BaFScSn in P4/nmm by DFT-HSE06 -> calculated band gap 0.89 eV